Within r2SCAN+rVV10//rev-vdW-DF2, the reaction Rh(EtCp)(chd)* → Rh(cyclo[C(CHCH3)CHCHCHCH])(chd)* + H* on Rh(211) precovered with 7.9 O per nm² (1.78 nm² cell, chd: 1,3-cyclohexadiene) (remark: the same calculation in rev-vdW-DF2 missed its lab check on clean surfaces' barriers; the layer rearranges into a higher form than its reference, and a lower one may exist; the slab's lower magnetic state isn't used) is found to have an energy of the transition state relative to the gas-phase reactant of -1.10 eV.

the reaction MoCp2Cl2* → MoCp2Cl* + Cl* on Mo(110) precovered with 1.7 (Cp) per nm² (periodic surface cell of 1.75 square nanometres) was studied in r2SCAN+rVV10//rev-vdW-DF2 (remark: the same calculation in rev-vdW-DF2 missed its lab check on clean surfaces' barriers; the path may rise further; any barrier to entering the layer is left out; only an estimate, as no saddle converged; further bonds break past the saddle), where its energy of the transition state relative to the gas-phase reactant equals -2.43 eV.

Within r2SCAN+rVV10//rev-vdW-DF2, the dissociation of adsorbed CH$_3$OH to adsorbed CH$_3$O and H on Ir(111) with 1.9 preadsorbed acetylacetonate ligands per nm² (1.61 nm² cell, acac: acetylacetonate) (remark: the same calculation in rev-vdW-DF2 missed its lab check on clean surfaces' barriers; the barrier may be too high, as the path starts above the reactants' lowest state; any barrier to entering the layer is left out) is found to have an energy of the transition state relative to the gas-phase reactant of -0.15 eV.

CH$_3$CH$_2$I(a) → CH$_2$CH$_2$I(a) + H(a) on Ru(0001) precovered with 0.6 p-cymene/nm² (1.59 nm² cell, cymene: p-cymene) was studied in optB88-vdW//rev-vdW-DF2 (remark: the same calculation in rev-vdW-DF2 missed its lab check on clean surfaces' barriers; any barrier to entering the layer is left out; the saddle is mainly another motion than the bond's breaking; a reactant or product has no intact minimum; further bonds break past the saddle), where its energy of the transition state relative to the gas-phase reactant equals -1.16 eV.